r2SCAN+rVV10 predicts that Cl6 In1 Li1 Sn2 in R3, no. 146 has a calculated electronic band gap of 2.6 eV.

r2SCAN meta-GGA gives Al1 C2 Cu1 V4 in P-6m2, no. 187 a vanadium 3d density of states at the Fermi energy per eV per vanadium atom of 1.00, a copper 3d density of states at the Fermi energy per eV per copper atom of 0.27, an aluminum 3p density of states at the Fermi energy per eV per aluminum atom of 0.060 and a carbon 2p density of states at the Fermi energy per eV per carbon atom of 0.040.

r2SCAN meta-GGA gives CrMn3Ga2C2 in P3m1 a logarithmic derivative of the magnetic moment with respect to volume of 1.15 and a bulk modulus of 136 GPa.

r2SCAN meta-GGA predicts that B4 Ir1 Y1 in I4/mmm, no. 139 has a distance between nearest boron atoms of 1.70 angstrom, an Ir–B nearest-neighbor distance of 2.21 angstrom and an Y–B nearest-neighbor distance of 2.85 angstrom.

HSE06 hybrid DFT predicts that As2 Ca1 Cu2 Li2 in R-3m, no. 166 has a calculated electronic band gap of 0.0 eV.

r2SCAN meta-GGA gives Ir2 La1 Zn5 in Immm, no. 71 a Drude plasma frequency of 4.47 eV, a r.m.s. Fermi speed of 6.47 ×10⁵ m/s, a ρλ of 16.6 ×10⁻¹⁶ Ω m², a lowest Drude plasma frequency of 3.80 eV, a highest plasma frequency ωp in any direction of 5.10 eV and a product of bulk resistivity and mean free path (ρ0λ) along the optimal axis of 12.0 ×10⁻¹⁶ Ω m².

r2SCAN+rVV10 gives EuCl2 in Pnma an effective electron mass in the c direction of 0.61 mₑ, an electron m* (∥ a) of 0.68 mₑ and an electron effective mass along the b axis of 0.89 mₑ.

r2SCAN meta-GGA gives Cr4 Mo3 V1 in Pmmm, no. 47 a mean atoms-in-molecules (AIM) charge on V of 0.64 e, a mean atoms-in-molecules (AIM) charge on Mo of -0.28 e and a mean atoms-in-molecules (AIM) charge on Cr of 0.05 e.